According to PBEsol, InAlO3 (space group R3) (remark: doubtful) has a hole effective mass (harmonic mean over directions) of 2.671 m_0.
According to PBE, MgCo2O4 (space group Pmmn) (-3.6% biaxial strain in the (100) plane) has a hole effective mass (harmonic mean over directions) of 3.095 m_0, an E_strained − E_unstrained of 28.45 meV per atom and a mean in-plane stress σ∥ (positive = tensile) of -13.53 GPa.
At the r2SCAN level, trigonal ordered In0.25Sc0.25Al0.5N (space group No. 156) (under biaxial strain of +1% in the (10-10) plane) shows a hole effective mass (harmonic mean over directions) of 0.822 m_0, an E_strained − E_unstrained of 2.376 meV per atom and a mean in-plane stress σ∥ (positive = tensile) of 2.989 GPa.
At the vdW-DF2 level, ScTaO4 (space group I-4m2) shows a hole effective mass (harmonic mean over directions) of 2.019 m_0.